PBEsol gives Ag2GeTe3 (Cmc2_1) a VRH shear modulus G of 14.38 GPa, a Young's modulus (Voigt–Reuss–Hill average) of 39.18 GPa, a Poisson's ratio (Voigt–Reuss–Hill average) of 0.362, a v_L (polycrystal) of 3.298 km/s, an aggregate shear-wave velocity V_S of 1.532 km/s and a θ_D from elastic constants of 164.7 K.
MACE-MPA-0 (machine-learned potential) predicts that Sc6PtSe2 (P-62m) has a VRH shear modulus G of 31.69 GPa, a Young's modulus (Voigt–Reuss–Hill average) of 84.15 GPa, an elastic stiffness c11 of 117.5 GPa, an elastic stiffness c12 of 73.40 GPa, an elastic stiffness c13 of 62.28 GPa and an elastic stiffness c33 of 105.3 GPa.
MACE-MPA-0 (machine-learned potential) gives Ru4Rh3Ni (P-6m2) a VRH shear modulus G of 157.0 GPa, a Young's modulus (Voigt–Reuss–Hill average) of 401.0 GPa, an elastic stiffness c11 of 569.0 GPa, an elastic stiffness c12 of 196.5 GPa, an elastic stiffness c13 of 172.1 GPa and an elastic stiffness c33 of 490.9 GPa.
Tersoff (force field) predicts that Si2Ge (P4_32_12) has a VRH shear modulus G of 26.56 GPa, a Young's modulus (Voigt–Reuss–Hill average) of 64.15 GPa, an elastic stiffness c11 of 100.9 GPa, an elastic stiffness c12 of 32.45 GPa, an elastic stiffness c13 of 17.34 GPa and an elastic stiffness c33 of 37.38 GPa.